* 4H-SiC in P63mc, B on Si's site, 4H polytype, hexagonal (h) Si site, charge -1, no free-carrier scattering, 1e20 defects/cm³: PBEsol (partly with r2SCAN force constants) + T-matrix and Boltzmann transport (remark: the same calculation in r2SCAN missed its lab check on dopants that give free carriers) average phonon-defect scattering rate at 2 THz due to the mass difference only 0.030 ns⁻¹, average phonon-defect scattering rate at 3 THz due to the mass difference only 0.15 ns⁻¹, average phonon-defect scattering rate at 4 THz due to the mass difference only 0.48 ns⁻¹, average phonon-defect scattering rate at 6 THz due to the mass difference only 2.5 ns⁻¹, average phonon-defect scattering rate at 8 THz due to the mass difference only 11 ns⁻¹, average phonon-defect scattering rate at 12 THz due to the mass difference only 69 ns⁻¹
* ZB indium(III) arsenide, tin-on-indium substitution, charge state +1, free-carrier scattering neglected, defect concentration 1 × 10²⁰ cm⁻³: r2SCAN + T-matrix and Boltzmann transport (remark: this method missed its lab check on dopants that give free carriers; the host's gap nearly or wholly closes in this functional) average phonon-defect scattering rate at 0.5 THz due to the mass difference only 7.6e-05 ns⁻¹, average phonon-defect scattering rate at 1 THz due to the mass difference only 0.0024 ns⁻¹, average phonon-defect scattering rate at 1.5 THz due to the mass difference only 0.055 ns⁻¹, average phonon-defect scattering rate at 2 THz due to the mass difference only 0.054 ns⁻¹
* zinc-blende BP in F-43m, As on B's site, neutral, 1e20 defects/cm³: HSE06 (partly with r2SCAN force constants) + T-matrix and Boltzmann transport (remark: the same calculation in r2SCAN missed its lab check; rough, as its electronic state depends on the k-points; the force constants are rough) average phonon-defect scattering rate at 1.5 THz due to the mass difference only 0.16 ns⁻¹, average phonon-defect scattering rate at 2 THz due to the mass difference only 0.57 ns⁻¹, average phonon-defect scattering rate at 3 THz due to the mass difference only 4.2 ns⁻¹, average phonon-defect scattering rate at 4 THz due to the mass difference only 26 ns⁻¹, average phonon-defect scattering rate at 6 THz due to the mass difference only 250 ns⁻¹, average phonon-defect scattering rate at 8 THz due to the mass difference only 84 ns⁻¹
* bixbyite indium sesquioxide, erbium-on-indium substitution, In site with C2 symmetry, neutral charge state, defect concentration 1 × 10²⁰ cm⁻³: r2SCAN + T-matrix and Boltzmann transport (remark: this method missed its lab check) average phonon-defect scattering rate at 0.5 THz due to the mass difference only 0.0033 ns⁻¹, average phonon-defect scattering rate at 1 THz due to the mass difference only 0.057 ns⁻¹, average phonon-defect scattering rate at 1.5 THz due to the mass difference only 0.34 ns⁻¹, average phonon-defect scattering rate at 2 THz due to the mass difference only 1.5 ns⁻¹, average phonon-defect scattering rate at 3 THz due to the mass difference only 12 ns⁻¹, average phonon-defect scattering rate at 4 THz due to the mass difference only 17 ns⁻¹
* wurtzite zinc(II) oxide, niobium-on-zinc substitution, charge state +3, free-carrier scattering neglected, defect concentration 1 × 10²⁰ cm⁻³: r2SCAN + T-matrix and Boltzmann transport (remark: this method missed its lab check on dopants that give free carriers; the change in the bonds probably reaches beyond the atoms calculated; the longest shear waves are probably too slow) average phonon-defect scattering rate at 0.5 THz due to the mass difference only 0.0022 ns⁻¹, average phonon-defect scattering rate at 1 THz due to the mass difference only 0.036 ns⁻¹
* zinc-blende aluminum arsenide, nitrogen-on-arsenic substitution, 1 × 10²⁰ neutral defects per cubic centimeter: r2SCAN + T-matrix and Boltzmann transport (remark: this method missed its lab check) average phonon-defect scattering rate at 0.5 THz due to the mass difference only 0.010 ns⁻¹, average phonon-defect scattering rate at 1 THz due to the mass difference only 0.16 ns⁻¹, average phonon-defect scattering rate at 1.5 THz due to the mass difference only 0.85 ns⁻¹, average phonon-defect scattering rate at 2 THz due to the mass difference only 2.9 ns⁻¹, average phonon-defect scattering rate at 3 THz due to the mass difference only 19 ns⁻¹, average phonon-defect scattering rate at 4 THz due to the mass difference only 60 ns⁻¹
* sapphire (aluminium oxide), potassium-on-aluminum substitution, charge state -2, off-center K, free-carrier scattering neglected, defect concentration 1×10²⁰ cm⁻³: r2SCAN + T-matrix and Boltzmann transport (remark: this method missed its lab check on dopants that give free carriers) average phonon-defect scattering rate at 2 THz due to the mass difference only 0.015 ns⁻¹, average phonon-defect scattering rate at 3 THz due to the mass difference only 0.086 ns⁻¹, average phonon-defect scattering rate at 4 THz due to the mass difference only 0.33 ns⁻¹, average phonon-defect scattering rate at 6 THz due to the mass difference only 3.5 ns⁻¹, average phonon-defect scattering rate at 8 THz due to the mass difference only 19 ns⁻¹, average phonon-defect scattering rate at 12 THz due to the mass difference only 15 ns⁻¹
* BN in F-43m, Sb on B's site, neutral, 1e20 defects/cm³: HSE06 (partly with r2SCAN force constants) + T-matrix and Boltzmann transport (remark: the same calculation in r2SCAN missed its lab check; from a small supercell, whose images affect the defect strongly) average phonon-defect scattering rate at 3 THz due to the mass difference only 2.6 ns⁻¹, average phonon-defect scattering rate at 4 THz due to the mass difference only 13 ns⁻¹, average phonon-defect scattering rate at 6 THz due to the mass difference only 560 ns⁻¹, average phonon-defect scattering rate at 8 THz due to the mass difference only 280 ns⁻¹, average phonon-defect scattering rate at 12 THz due to the mass difference only 69 ns⁻¹, average phonon-defect scattering rate at 16 THz due to the mass difference only 58 ns⁻¹
* zinc-blende gallium(III) phosphide in F-43m, tin-on-phosphorus substitution, charge state -1, free-carrier scattering neglected, defect concentration 1 × 10²⁰ cm⁻³: PBEsol (partly with r2SCAN force constants) + T-matrix and Boltzmann transport (remark: the same calculation in r2SCAN missed its lab check on dopants that give free carriers) average phonon-defect scattering rate at 0.5 THz due to the mass difference only 0.018 ns⁻¹, average phonon-defect scattering rate at 1 THz due to the mass difference only 0.38 ns⁻¹, average phonon-defect scattering rate at 1.5 THz due to the mass difference only 3.3 ns⁻¹, average phonon-defect scattering rate at 2 THz due to the mass difference only 31 ns⁻¹, average phonon-defect scattering rate at 3 THz due to the mass difference only 21 ns⁻¹
* zinc-blende boron arsenide, germanium-on-boron substitution, charge state +1, free-carrier scattering neglected, defect concentration 1 × 10²⁰ cm⁻³: PBEsol (partly with r2SCAN force constants) + T-matrix and Boltzmann transport (remark: the same calculation in r2SCAN missed its lab check on dopants that give free carriers; from a small supercell, whose images affect the defect strongly) average phonon-defect scattering rate at 1.5 THz due to the mass difference only 0.20 ns⁻¹, average phonon-defect scattering rate at 2 THz due to the mass difference only 0.74 ns⁻¹, average phonon-defect scattering rate at 3 THz due to the mass difference only 7.2 ns⁻¹, average phonon-defect scattering rate at 4 THz due to the mass difference only 46 ns⁻¹, average phonon-defect scattering rate at 6 THz due to the mass difference only 19 ns⁻¹, average phonon-defect scattering rate at 8 THz due to the mass difference only 12 ns⁻¹
* MgO in Fm-3m, As on O's site, charge +1, 2 unpaired electrons, no free-carrier scattering, 1e20 defects/cm³: r2SCAN + T-matrix and Boltzmann transport (remark: this method missed its lab check on dopants that give free carriers; leaves out scattering by the defect's spin or reorientation) average phonon-defect scattering rate at 2 THz due to the mass difference only 0.62 ns⁻¹, average phonon-defect scattering rate at 3 THz due to the mass difference only 4.3 ns⁻¹, average phonon-defect scattering rate at 4 THz due to the mass difference only 24 ns⁻¹, average phonon-defect scattering rate at 6 THz due to the mass difference only 180 ns⁻¹, average phonon-defect scattering rate at 8 THz due to the mass difference only 33 ns⁻¹, average phonon-defect scattering rate at 12 THz due to the mass difference only 18 ns⁻¹
* zinc-blende Ge0.5Si0.5 in F-43m, bromine-on-germanium substitution, ordered cell, defect charge +1, defect density 1e20 cm⁻³, scattering by free carriers not included: PBEsol (partly with r2SCAN force constants) + T-matrix and Boltzmann transport (remark: the same calculation in r2SCAN missed its lab check on dopants that give free carriers; rough, as its electronic state depends on the k-points; the real, disordered material conducts heat much less well) average phonon-defect scattering rate at 0.5 THz due to the mass difference only 0.00012 ns⁻¹, average phonon-defect scattering rate at 1 THz due to the mass difference only 0.0022 ns⁻¹, average phonon-defect scattering rate at 1.5 THz due to the mass difference only 0.014 ns⁻¹, average phonon-defect scattering rate at 2 THz due to the mass difference only 0.089 ns⁻¹, average phonon-defect scattering rate at 3 THz due to the mass difference only 1.1 ns⁻¹, average phonon-defect scattering rate at 4 THz due to the mass difference only 0.91 ns⁻¹
* monoclinic gallia, yttrium-on-gallium substitution, Ga(oct) site, charge state 0, [defect] = 1 × 10²⁰ cm⁻³: r2SCAN + T-matrix and Boltzmann transport (remark: this method missed its lab check) average phonon-defect scattering rate at 1.5 THz due to the mass difference only 0.035 ns⁻¹, average phonon-defect scattering rate at 2 THz due to the mass difference only 0.14 ns⁻¹, average phonon-defect scattering rate at 3 THz due to the mass difference only 0.90 ns⁻¹, average phonon-defect scattering rate at 4 THz due to the mass difference only 5.8 ns⁻¹, average phonon-defect scattering rate at 6 THz due to the mass difference only 4.6 ns⁻¹
* wurtzite GaN in P63mc, Cd on Ga's site, charge -1, no free-carrier scattering, 1e20 defects/cm³: r2SCAN + T-matrix and Boltzmann transport (remark: this method missed its lab check on dopants that give free carriers) average phonon-defect scattering rate at 1 THz due to the mass difference only 0.018 ns⁻¹, average phonon-defect scattering rate at 1.5 THz due to the mass difference only 0.10 ns⁻¹, average phonon-defect scattering rate at 2 THz due to the mass difference only 0.37 ns⁻¹, average phonon-defect scattering rate at 3 THz due to the mass difference only 3.3 ns⁻¹, average phonon-defect scattering rate at 4 THz due to the mass difference only 28 ns⁻¹, average phonon-defect scattering rate at 6 THz due to the mass difference only 18 ns⁻¹
* m-hafnium dioxide, hydrogen-on-oxygen substitution, 3-fold O site, q = +1, 1e20 cm⁻³ defects, no phonon-carrier scattering: HSE06 (partly with r2SCAN force constants) + T-matrix and Boltzmann transport (remark: the same calculation in r2SCAN missed its lab check on dopants that give free carriers; the host's anharmonic force constants fit less well than usual) average phonon-defect scattering rate at 1.5 THz due to the mass difference only 0.0078 ns⁻¹, average phonon-defect scattering rate at 2 THz due to the mass difference only 0.022 ns⁻¹, average phonon-defect scattering rate at 3 THz due to the mass difference only 0.097 ns⁻¹, average phonon-defect scattering rate at 4 THz due to the mass difference only 0.49 ns⁻¹, average phonon-defect scattering rate at 6 THz due to the mass difference only 6.7 ns⁻¹, average phonon-defect scattering rate at 8 THz due to the mass difference only 24 ns⁻¹
* indium gallium zinc oxide in R3m, boron-on-gallium substitution, ordered structure, neutral charge state, defect concentration 1×10²⁰ cm⁻³: PBEsol (partly with r2SCAN force constants) + T-matrix and Boltzmann transport (remark: the same calculation in r2SCAN missed its lab check; the real, disordered material conducts heat much less well) average phonon-defect scattering rate at 0.5 THz due to the mass difference only 0.0043 ns⁻¹, average phonon-defect scattering rate at 1 THz due to the mass difference only 0.064 ns⁻¹, average phonon-defect scattering rate at 1.5 THz due to the mass difference only 0.32 ns⁻¹, average phonon-defect scattering rate at 2 THz due to the mass difference only 0.85 ns⁻¹, average phonon-defect scattering rate at 3 THz due to the mass difference only 1.8 ns⁻¹, average phonon-defect scattering rate at 4 THz due to the mass difference only 5.7 ns⁻¹
* zinc-blende gallium(III) arsenide in F-43m, aluminum-on-gallium substitution, 1 × 10²⁰ neutral defects per cubic centimeter: r2SCAN + T-matrix and Boltzmann transport (remark: this method missed its lab check) average phonon-defect scattering rate at 0.5 THz due to the mass difference only 0.0041 ns⁻¹, average phonon-defect scattering rate at 1 THz due to the mass difference only 0.073 ns⁻¹, average phonon-defect scattering rate at 1.5 THz due to the mass difference only 0.48 ns⁻¹, average phonon-defect scattering rate at 2 THz due to the mass difference only 3.0 ns⁻¹, average phonon-defect scattering rate at 3 THz due to the mass difference only 21 ns⁻¹, average phonon-defect scattering rate at 4 THz due to the mass difference only 4.4 ns⁻¹
* germanium-I, substitutional sulfur impurity, 1 × 10²⁰ neutral defects per cubic centimeter: HSE06 (partly with r2SCAN force constants) + T-matrix and Boltzmann transport (remark: the same calculation in r2SCAN missed its lab check; rough, as its electronic state depends on the k-points; the force constants are rough) average phonon-defect scattering rate at 0.5 THz due to the mass difference only 0.0032 ns⁻¹, average phonon-defect scattering rate at 1 THz due to the mass difference only 0.054 ns⁻¹, average phonon-defect scattering rate at 1.5 THz due to the mass difference only 0.32 ns⁻¹, average phonon-defect scattering rate at 2 THz due to the mass difference only 2.1 ns⁻¹, average phonon-defect scattering rate at 3 THz due to the mass difference only 13 ns⁻¹, average phonon-defect scattering rate at 4 THz due to the mass difference only 17 ns⁻¹
* zinc-blende indium(III) phosphide in F-43m, selenium-on-phosphorus substitution, charge state +1, free-carrier scattering neglected, defect concentration 1 × 10²⁰ cm⁻³: r2SCAN + T-matrix and Boltzmann transport (remark: this method missed its lab check on dopants that give free carriers) average phonon-defect scattering rate at 0.5 THz due to the mass difference only 0.0091 ns⁻¹, average phonon-defect scattering rate at 1 THz due to the mass difference only 0.21 ns⁻¹, average phonon-defect scattering rate at 1.5 THz due to the mass difference only 2.6 ns⁻¹, average phonon-defect scattering rate at 2 THz due to the mass difference only 7.0 ns⁻¹, average phonon-defect scattering rate at 3 THz due to the mass difference only 3.1 ns⁻¹
* C in Fd-3m, Cl on C's site, charge -1, 2 unpaired electrons, no free-carrier scattering, 1e20 defects/cm³: r2SCAN + T-matrix and Boltzmann transport (remark: this method missed its lab check on dopants that give free carriers; leaves out scattering by the defect's spin or reorientation) average phonon-defect scattering rate at 4 THz due to the mass difference only 0.18 ns⁻¹, average phonon-defect scattering rate at 6 THz due to the mass difference only 1.1 ns⁻¹, average phonon-defect scattering rate at 8 THz due to the mass difference only 5.0 ns⁻¹, average phonon-defect scattering rate at 12 THz due to the mass difference only 82 ns⁻¹, average phonon-defect scattering rate at 16 THz due to the mass difference only 140 ns⁻¹, average phonon-defect scattering rate at 24 THz due to the mass difference only 68 ns⁻¹
* wurtzite AlN in P63mc, Ni on Al's site, neutral, 3 unpaired electrons, 1e20 defects/cm³: r2SCAN + T-matrix and Boltzmann transport (remark: this method missed its lab check; leaves out scattering by the defect's spin or reorientation) average phonon-defect scattering rate at 2 THz due to the mass difference only 0.18 ns⁻¹, average phonon-defect scattering rate at 3 THz due to the mass difference only 1.1 ns⁻¹, average phonon-defect scattering rate at 4 THz due to the mass difference only 4.7 ns⁻¹, average phonon-defect scattering rate at 6 THz due to the mass difference only 70 ns⁻¹, average phonon-defect scattering rate at 8 THz due to the mass difference only 55 ns⁻¹, average phonon-defect scattering rate at 12 THz due to the mass difference only 44 ns⁻¹
* rutile stannic oxide in P42/mnm, arsenic-on-tin substitution, charge state +1, free-carrier scattering neglected, defect concentration 1 × 10²⁰ cm⁻³: r2SCAN + T-matrix and Boltzmann transport (remark: this method missed its lab check on dopants that give free carriers) average phonon-defect scattering rate at 1.5 THz due to the mass difference only 0.11 ns⁻¹, average phonon-defect scattering rate at 2 THz due to the mass difference only 0.38 ns⁻¹, average phonon-defect scattering rate at 3 THz due to the mass difference only 2.7 ns⁻¹, average phonon-defect scattering rate at 4 THz due to the mass difference only 15 ns⁻¹, average phonon-defect scattering rate at 6 THz due to the mass difference only 26 ns⁻¹, average phonon-defect scattering rate at 8 THz due to the mass difference only 19 ns⁻¹
* bromellite (beryllia), lithium-on-beryllium substitution, charge state -1, free-carrier scattering neglected, defect concentration 1 × 10²⁰ cm⁻³: HSE06 (partly with r2SCAN force constants) + T-matrix and Boltzmann transport (remark: the same calculation in r2SCAN missed its lab check on dopants that give free carriers) average phonon-defect scattering rate at 3 THz due to the mass difference only 0.0024 ns⁻¹, average phonon-defect scattering rate at 4 THz due to the mass difference only 0.0076 ns⁻¹, average phonon-defect scattering rate at 6 THz due to the mass difference only 0.039 ns⁻¹, average phonon-defect scattering rate at 8 THz due to the mass difference only 0.13 ns⁻¹, average phonon-defect scattering rate at 12 THz due to the mass difference only 1.1 ns⁻¹, average phonon-defect scattering rate at 16 THz due to the mass difference only 1.1 ns⁻¹